| Crystal | Space group | Case | Method | Remark | Minimum stable charge q_min [e] |
|---|---|---|---|---|---|
| cubic Y2O3 | Ia-3 | Sn on Y's site, on the 8a site with 6 O neighbours at a mean 2.28 Å | r²SCAN with HSE06 band edges | a charge may not be stable; the carriers may be the host's own; this method missed its lab check | -3 |
| 3C-silicon carbide | F-43m | Cu at the C position | HSE06 | a further charge may be stable; a lower state may be missing; this method missed its lab check | 0.00 |
| 1T-hafnium disulphide | - | Cl interstitial | DD-RSH-CAM | a lower state may be missing; this method missed its lab check | -1 |
| C (carbon) | Fd-3m | substitutional Cl impurity | HSE06 | a charge may not be stable | -2 |
| trigonal LN | - | Al interstitial | r²SCAN with HSE06 band edges | a lower state may be missing; a further charge may be stable | 2 |
| alpha-aluminum oxide | R-3c | F interstitial | DD-RSH-CAM | a lower state may be missing; this method missed its lab check | -1 |
| zinc blende aluminum arsenide | - | F at the As position | DD-RSH-CAM | a charge may not be stable | -2 |
| ScAl₇N₈ | Cm | Sn at the Al position, atomically ordered alloy, substitution at the 2a Wyckoff site, 4 neighbouring N atoms, average site–N distance 1.91 Å | r²SCAN with HSE06 band edges | a charge may not be stable; this method missed its lab check | -2 |
| germanium-I | - | substitutional Co impurity | HSE06 | a charge may not be stable; a further charge may be stable; this method missed its lab check | -2 |
| zinc blende aluminium phosphide | F-43m | As interstitial | DD-RSH-CAM | a lower state may be missing; this method missed its lab check | -1 |
| ZrO2 | Pca21 | Hf on Zr's site | r²SCAN with HSE06 band edges | a further charge may be stable | 0.00 |
| HfZrO₄ (HZO) | P2₁ | F interstitial, ordered alloy | HSE06 | a lower state may be missing; this method missed its lab check | -1 |
| orthorhombic antimony triselenide | - | In at the Sb position, substitutional on Wyckoff letter c (multiplicity 4), selenium coordination number 5, mean neighbour distance 2.84 Å | DD-RSH-CAM | a further charge may be stable; a charge may not be stable; a lower state may be missing | -2 |
| ceria (cerium dioxide) | Fm-3m | Cu interstitial | DD-RSH-CAM | a lower state may be missing; a further charge may be stable; this method missed its lab check | 0.00 |
| β-silicon nitride | - | Sb at the Si position | DD-RSH-CAM | a charge may not be stable; the carriers may be the host's own; this method missed its lab check | -5 |
| bixbyite scandia | - | La at the Sc position, Wyckoff 8a site, 6-fold coordinated by O, mean neighbour distance 2.12 Å | DD-RSH-CAM | - | 0.00 |